First-principles data

Crystal	Symmetry	Case	Method	Remark	Result
Au-Ag compound Au3Ag4	C2/m, #12	(001) surface, 12.5 Å film	HISS	doubtful	density of states within about 0.2 eV of the Fermi energy 0.217 states/eV per atom
Nb-V-Au compound Nb2VAu	P4/mmm, #123	-	DFT (LDA)	-	density of states within about 0.2 eV of the Fermi energy 0.920 states/eV per atom; average Fermi velocity 3.753 10⁵ m/s
ZrInSn	Cmcm	(001) surface, 4.2 Å film	DFT-r2SCAN	doubtful	density of states within about 0.2 eV of the Fermi energy 0.336 states/eV per atom
Ag-Cu-Sn compound AgCuSn	I4/mmm, #139	(100) surface, 6.2 Å film	DFT-r2SCAN	-	density of states within about 0.2 eV of the Fermi energy 0.385 states/eV per atom
AgSn	I4/m	(110) surface, 7.5 Å film	DFT-HSE06	-	density of states within about 0.2 eV of the Fermi energy 0.313 states/eV per atom
La-Pt-Cu compound La3PtCu	C2/m, #12	-	r2SCAN+D3(BJ)-ATM	-	density of states within about 0.2 eV of the Fermi energy 0.890 states/eV per atom
WP2	Cmc21	-	GAM	-	density of states within about 0.2 eV of the Fermi energy 0.188 states/eV per atom
Ni-Zn-Al compound Ni4ZnAl	C2/m, #12	(100) surface, 7.6 Å film	GAM	-	density of states within about 0.2 eV of the Fermi energy 1.105 states/eV per atom
Ca-Mg-Y compound CaMgY2	P4/mmm, #123	(110) surface, 10.6 Å film	DFT-PBEsol	-	density of states within about 0.2 eV of the Fermi energy 1.559 states/eV per atom
Co-Ni compound Co2Ni3	I4/mmm, #139	-	DFT-r2SCAN	-	density of states within about 0.2 eV of the Fermi energy 0.788 states/eV per atom; spin polarisation near the Fermi level -63.77 %; highest spin moment of any atom 1.913 μB
Ca3RhIn3Ge2	P-62m	(10-10) surface, 19.0 Å film	SOGGA	-	density of states within about 0.2 eV of the Fermi energy 0.654 states/eV per atom
La-Rh-Ga compound La2Rh2Ga	Cmce, #64	(110) surface, 5.1 Å film	DFT-PBEsol	-	density of states within about 0.2 eV of the Fermi energy 0.871 states/eV per atom
Ti3GeC(110) slab	Cmcm, #63	12.1 Å film	DFT-HSE06	-	density of states within about 0.2 eV of the Fermi energy 0.492 states/eV per atom
Y3CoAl3Sn2	P-62m	(10-10) surface, 12.4 Å film	DFT-r2SCAN	-	density of states within about 0.2 eV of the Fermi energy 0.535 states/eV per atom
Pd-Ni-Au compound PdNiAu6	I4/mmm, #139	(100) surface, 8.1 Å film	HISS	doubtful	density of states within about 0.2 eV of the Fermi energy 0.205 states/eV per atom
LaPtPdIn	P-6m2	-	HSE03	-	density of states within about 0.2 eV of the Fermi energy 0.419 states/eV per atom
ZrTa2SiC4(11-20) slab	P3m1, #156	5.0 Å film	DFT-PBEsol	-	density of states within about 0.2 eV of the Fermi energy 0.222 states/eV per atom
hafnium zirconium tantalum silicide (HfZrTa2Si2)	-	(100)-cut slab, about 8 Å thick, with Ti for the outermost Ta	HISS	-	density of states within about 0.2 eV of the Fermi energy 0.654 states/eV per atom
V-Pd compound V4Pd	Fmmm, #69	(100) surface, 9.2 Å film	DFT-HSE06	-	density of states within about 0.2 eV of the Fermi energy 0.770 states/eV per atom
W-Co-Pt compound WCoPt	Imm2, #44	-	r2SCAN+rVV10	-	density of states within about 0.2 eV of the Fermi energy 0.711 states/eV per atom; average Fermi velocity 4.324 10⁵ m/s
W-Rh-Pt compound WRhPt	I4mm, #107	(100) surface, 6.9 Å film	DFT (LDA)	-	density of states within about 0.2 eV of the Fermi energy 0.952 states/eV per atom
iron tetraboride	P63/mmc, #194	-	BEEF-vdW	-	density of states within about 0.2 eV of the Fermi energy 0.317 states/eV per atom; spin polarisation near the Fermi level 4.91 %; highest spin moment of any atom 0.744 μB
Ti-V-Mn compound TiV2Mn	Immm, #71	(010) surface, 12.4 Å film	DFT-r2SCAN	-	density of states within about 0.2 eV of the Fermi energy 1.075 states/eV per atom
Ca-Ni-In compound CaNi2In2	C2/m, #12	(010) surface, 9.9 Å film	HSE12s	doubtful	density of states within about 0.2 eV of the Fermi energy 0.459 states/eV per atom